Formula  Space group  Case  Theory  Remark  Result
Zn6Au2Pd(100) surface  C2/m  16.7 Å film  DFT (LDA)  doubtful: it includes the strain energy of another functional's geometry  surface energy 1.90 J/m2
Ga5Cu2Ba  Immm  -  DFT (PBEsol)  -  electronic DOS in a window of about ±0.4 eV centered on the Fermi energy 0.319 states/eV per atom
Ni4Co3  I4/mmm  Zn_Co (next to 4 Co and 8 Ni), 6.67% Zn  PBEsol+DMFT  -  maximum PM-phase persistent d-shell moment 1.062 μ_B; largest instantaneous d-electron local moment 1.673 μ_B
In2La6C  Fm-3m  -  hybrid DFT (HSE06)  -  electronic DOS in a window of about ±0.4 eV centered on the Fermi energy 0.763 states/eV per atom